DFT results

CaMn2Bi2 in P21/m, #11, (010) slab, film 6.1 angstroms in thickness; PBEsol (remark: not the ground state); surface energy σ 0.83 J/m2
ordered KNaS0.5Se0.5 in P4mm, #99, sulfur-site tellurium, site fraction 1/4; LDA (remark: doubtful: it includes the strain energy of another functional's geometry); substitutional energy 0.91 eV